Q: What does the Bethe-Salpeter equation (on r2SCAN's bands, from HSE06's gap) give for Ba4Cd3O4S3 [P63mc] (gap: HSE06)?
A: The first optically allowed excitonic transition energy (using the HSE06 bandgap) is 2.89 eV.

Q: What does the Bethe-Salpeter equation (on r2SCAN's bands, from HSE06's gap) give for CsRbTe [Pnma] (gap: HSE06)?
A: The first optically allowed excitonic transition energy (using the HSE06 bandgap) is 2.41 eV.

Task: estimate the the Bethe-Salpeter equation (on r2SCAN's bands, from HSE06's gap) result for BiAlBr4 [P31] (gap: HSE06).
Answer: first optically allowed excitonic transition energy (using the HSE06 bandgap) 1.77 eV

Task: estimate the the Bethe-Salpeter equation (on r2SCAN's bands, from HSE06's gap) result for LaAuO3 [Pbcm] (gap: HSE06).
Answer: first optically allowed excitonic transition energy (using the HSE06 bandgap) 3.17 eV

Task: estimate the the Bethe-Salpeter equation (on r2SCAN's bands, from HSE06's gap) result for Cs2AgBiF6 [Fm-3m] (gap: HSE06).
Answer: first optically allowed excitonic transition energy (using the HSE06 bandgap) 4.20 eV

Task: estimate the the Bethe-Salpeter equation (on r2SCAN's bands, from HSE06's gap) result for CdMoTeO6 [P-421m] (gap: HSE06).
Answer: first optically allowed excitonic transition energy (using the HSE06 bandgap) 3.59 eV

Q: What does the Bethe-Salpeter equation (on r2SCAN's bands, from HSE06's gap) give for PbPtF6 [R-3] (gap: HSE06)?
A: The first optically allowed excitonic transition energy (using the HSE06 bandgap) is 3.76 eV.

Task: estimate the the Bethe-Salpeter equation (on r2SCAN's bands, from HSE06's gap) result for Tl2SnF6 [P-3m1] (gap: HSE06).
Answer: first optically allowed excitonic transition energy (using the HSE06 bandgap) 4.70 eV

Task: estimate the the Bethe-Salpeter equation (on r2SCAN's bands, from HSE06's gap) result for K3VO4 [P-1] (gap: HSE06).
Answer: first optically allowed excitonic transition energy (using the HSE06 bandgap) 2.98 eV

Q: What does the Bethe-Salpeter equation (on r2SCAN's bands, from HSE06's gap) give for Sc2Hf5O13 [P1] (gap: HSE06)?
A: The first optically allowed excitonic transition energy (using the HSE06 bandgap) is 5.52 eV.

Task: estimate the the Bethe-Salpeter equation (on r2SCAN's bands, from HSE06's gap) result for cubic CsClO4 [F-43m] (gap: HSE06).
Answer: first optically allowed excitonic transition energy (using the HSE06 bandgap) 6.10 eV

Q: What does the Bethe-Salpeter equation (on r2SCAN's bands, from HSE06's gap) give for Ba3(O2)F4 [C2/m] (gap: HSE06)?
A: The first optically allowed excitonic transition energy (using the HSE06 bandgap) is 4.53 eV.

Q: What does the Bethe-Salpeter equation (on r2SCAN's bands, from HSE06's gap) give for Cs4K2(O2)3 [Immm] (gap: HSE06)?
A: The first optically allowed excitonic transition energy (using the HSE06 bandgap) is 2.17 eV.

Task: estimate the the Bethe-Salpeter equation (on r2SCAN's bands, from HSE06's gap) result for Cs2PbF6 [P63mc] (gap: HSE06).
Answer: first optically allowed excitonic transition energy (using the HSE06 bandgap) 3.47 eV

Task: estimate the the Bethe-Salpeter equation (on r2SCAN's bands, from HSE06's gap) result for Ag2TiBr6 [R-3] (gap: HSE06).
Answer: first optically allowed excitonic transition energy (using the HSE06 bandgap) 1.66 eV

Task: estimate the the Bethe-Salpeter equation (on r2SCAN's bands, from HSE06's gap) result for Li2ZrN2 [P-3m1] (gap: HSE06).
Answer: first optically allowed excitonic transition energy (using the HSE06 bandgap) 3.33 eV